Simulation summary

We ran GGA-PBE on O(N) in Nb2CN (Imm2, #44) (1 in 8) and found that its substitutional energy is -2.0 eV.

We ran SevenNet-0 (machine-learned potential) on Zn(Ga) in Al2InGaO6 (R3, #146) (1 in 4) and found that its substitutional energy is 2.2 eV.

When Si(Al) in YAl2 (Fd-3m, #227) (1 in 16) is calculated with r²SCAN, the substitutional energy is 0.0 eV.

We ran GGA-PBEsol on Sb substituting for Sn in HfSnS4 (Imma) (1 in 4) and found that its substitutional energy is 0.6 eV.

When Si(Ge) (site 1 of 2) in R8 Ge (R-3, #148) (1 in 32) is calculated with GGA-PBEsol, the substitutional energy is 0.2 eV.

We ran PBEsol+D3(BJ) on Cd(Ga) in GaAl3In2N6 (P3m1, #156) (1 in 4) (remark: doubtful: it includes the strain energy of another functional's geometry) and found that its substitutional energy is 3.5 eV.

We ran MACE-MPA-0+D3(BJ) (machine-learned potential) on Sb substituting for Sn in 2H-SnS2 (P-3m1) (under -2.4% of biaxial strain in the (0001) plane, 1 in 9) and found that its substitutional energy is 0.9 eV.

We ran MACE-MPA-0 (machine-learned potential) on Pb(Bi) (site 2 of 2) in a sheet of Bi2InSbTe6 (1 in 4) and found that its substitutional energy is 0.0 eV.

When Zr substituting for Y in YCuAsP (P4/nmm) (1 in 8) is calculated with GGA-PBEsol, the substitutional energy is 0.6 eV.

When vanadium incorporated on the tungsten sublattice in W2B (I4/mcm, #140) (1 in 16) is calculated with r²SCAN, the substitutional energy is -0.8 eV.

When Pb substituting for Ga (site 3 of 3) in Ga3AlAs2P2 (P1) (1 in 12) is calculated with LDA (remark: doubtful: it includes the strain energy of another functional's geometry), the substitutional energy is 2.0 eV.

When Si(P) (next to 3 Ga and 1 In) in InGaPAs (Cm, #8) (1 in 8) is calculated with RPBE (remark: doubtful: it includes the strain energy of another functional's geometry), the substitutional energy is 1.3 eV.